Calculated properties

According to PBEsol, Mg₃Y₂Hf (space group #123) has a softest optical mode frequency at q = 0 (negative if unstable) of 77.34 cm⁻¹.
According to PBEsol, RbCO₃ (space group #167) has a Hill shear modulus of 4.49 GPa, a Young's modulus E in the Hill approximation of 12.24 GPa, a single-crystal elastic constant C11 of 25.97 GPa, a single-crystal elastic constant C12 of 11.81 GPa, a single-crystal elastic constant C13 of 12.52 GPa and a single-crystal elastic constant C33 of 14.48 GPa.
At the r2SCAN level, ordered Cs₀.₂K₀.₈H (space group #12) (-0.5% biaxial strain in the (001) plane) shows a calculated lowest direct bandgap of 3.364 eV.
According to HSE06+D3(BJ), 2H-TaS₂ has a density of electronic states g(E) within roughly 0.2 eV on either side of the Fermi level of 0.602 states/eV per atom.
According to CHGNet 0.3.0+D3(BJ) (machine-learned potential), Mg3Mn3Se4Te2 (space group P3m1) (+3% biaxial strain in the (0001) plane, other dimensions held) (remark: not the ground state) has a softest optical mode frequency at q = 0 (negative if unstable) of 10.42 cm⁻¹.
At the WC level, Sc₄ZrC₄ (space group #87) shows a density of electronic states g(E) within roughly 0.2 eV on either side of the Fermi level of 0.675 states/eV per atom.
At the HSE03+SOC level, BaZnGa2Al (space group I-4m2) (-1% uniaxial strain along [001]) shows a mean atomic volume of 22.3 Å3/atom.
According to PET-OMat-S (machine-learned potential), ordered Cd₀.₇₅Hg₀.₂₅S₀.₅Se₀.₅ (space group #156) has a compression modulus of 47 GPa.
According to PET-OMat-S (machine-learned potential), ordered In₀.₈Ga₀.₂Sb (space group #160) has a mean atomic volume of 35.3 Å3/atom.
According to r2SCAN, Zr3TiTa4Si4 (space group Amm2) has a mean atomic volume of 17.8 Å3/atom.
According to r2SCAN+D3(BJ), ordered K₁.₅Rb₀.₅GeAs₂ (space group #8) has a calculated bandgap of 1.15 eV.
According to r2SCAN, Ta₃CrRu₄ (space group #229) has a mean atomic volume of 15.3 Å3/atom.